Simulation summary

At the r²SCAN level, HfPd₂Au [Pmmn, #59] shows a ρ of 14.77 g/cm^3, a cohesive energy (E_coh) of 5.24 eV atom⁻¹ and a N(E_F) of 0.387 per eV per atom.

At the r2SCAN+rVV10 level, GaZrTe [I4/mmm, #139] shows an E_form of -0.82 eV atom⁻¹.